Computed values

A neutral tungsten vacancy defect (Vac_W) (next to 4 Se and 2 Te) in Ta2W2Se7Te [Pm] (periodic cell with 24 atoms) was studied in r2SCAN+rVV10, where its DOS near E_F (about ±0.4 eV) equals 0.353 states/eV per atom.
LaRuRhSiP [C2] was studied in GGA-PBEsol, where its DOS near E_F (about ±0.4 eV) equals 0.468 states/eV per atom and its mixing energy relative to LaRu2SiP and LaRh2SiP in the I4mm structure equals -1.127 meV atom⁻¹.
Within GGA-PBEsol, neutral manganese on the tungsten site (Mn_W) in Ni3TeO6-type Mn2FeWO6 (periodic cell with 40 atoms) is found to have a DOS near E_F (about ±0.4 eV) of 0.449 states/eV per atom, a spin polarization P close to the Fermi level of -73.44 %, a total magnetization of the cell of 21 μ_B and a highest spin magnetic moment among all atomic sites of 3.946 μ_B.
Within GFN1-xTB (tight binding), a neutral W-on-Ti antisite in Ti2WMoS8 [Imm2] (24-atom cell) (remark: doubtful: the average over energy may be far from the value at the Fermi level itself, and can even change the other way) is found to have a DOS near E_F (about ±0.4 eV) of 0.490 states/eV per atom.